Simulation summary

elemental silicon, complex formed by Zn on a lattice site and B on a lattice site, charge 0, spin 1/2, about Cs symmetry, nucleus: Si with 4 Si at 2.35 to 2.37 Å, 2.35 Å from the atom with the most spin, mean of 2 alike by HSE06 (remark: the ground state is unsure; probably depends on the cell's size; the isotropic part lacks core polarization) -> principal ²⁹Si hyperfine value (smallest in size) -0.44 MHz, principal ²⁹Si hyperfine value (middle in size) 0.47 MHz, principal ²⁹Si hyperfine value (largest in size) -15.5 MHz
4H-carborundum in P6_3mc, #186, complex formed by O at an interstitial site and F at an interstitial site, 4H polytype, charge 0, spin 1/2, about Cs symmetry, nucleus: Si with 4 C at 1.88 to 1.91 Å, 4.6 Å from the atom with the most spin by HSE06 (remark: this charge is never the stable one; the isotropic part lacks core polarization) -> principal ²⁹Si hyperfine value (smallest in size) -21.4 MHz, principal ²⁹Si hyperfine value (middle in size) -22.1 MHz, principal ²⁹Si hyperfine value (largest in size) -35.8 MHz